Computed values

* H12CuSnN2O6 (P-1, #2), +3% biaxial strain in the (100) plane, other dimensions held: r²SCAN+D3(BJ) (remark: doubtful) hole effective mass (harmonic mean over directions) 3.248 m_e
* InScZnO4 (R3m, #160), +1.6% biaxial strain in the (11-20) plane, other dimensions held: DFT-PBEsol hole effective mass (harmonic mean over directions) 1.950 m_e, E_strain 6.065 meV/atom, avg. in-plane stress (+ = tension) 5.002 GPa
* W4Se5Te3 (P3m1, #156): PBE+D3(BJ) hole effective mass (harmonic mean over directions) 1.059 m_e
* AlB5N3P3 (C2, #5): GFN1-xTB (tight binding) (remark: doubtful) hole effective mass (harmonic mean over directions) 0.708 m_e
* Pb2TiSnO6 (Pmm2, #25): vdW-DF-cx hole effective mass (harmonic mean over directions) 0.617 m_e
* TiWO5 (I4mm, #107): DFT-PBEsol (remark: doubtful) hole effective mass (harmonic mean over directions) 1.367 m_e
* LuYAl2O6 (R32, #155), at 1.5 GPa: DFT (r2SCAN) hole effective mass (harmonic mean over directions) 0.936 m_e
* Ga3Al2Sb5 (I-4m2, #119): WC (remark: doubtful: the gap is so narrow that the bands may be inverted) hole effective mass (harmonic mean over directions) 0.049 m_e
* orthorhombic La2Ti2O7 (Cmc21, #36), +2% biaxial strain in the (001) plane: DFT-PBEsol (remark: doubtful) hole effective mass (harmonic mean over directions) 3.599 m_e
* ZrSiO4 (C2, #5): DFT-PBEsol (remark: doubtful) hole effective mass (harmonic mean over directions) 2.300 m_e
* 21R-SiC, +1.5% uniaxial strain along [1-100]: DFT-PBEsol hole effective mass (harmonic mean over directions) 0.568 m_e, E_strain 3.287 meV/atom, uniaxial stress (+ tensile, − compressive) 6.824 GPa; vs expt.: unstrained SiC (4H, P63mc): hole mass = 1 m_e (density-of-states)
* SnPbBr4 (P2/m, #10), +3.6% shear strain between [010] and [001]: rev-vdW-DF2 hole effective mass (harmonic mean over directions) 0.917 m_e, E_strain 1.459 meV/atom, shear stress 0.377 GPa